DFT results

| Crystal | Space group | Functional | Formation energy per atom [eV/atom] |
|---|---|---|---|
| trigonal Ag2Sn3 intermetallic | No. 164 | vdW-DF2 | 0.1 |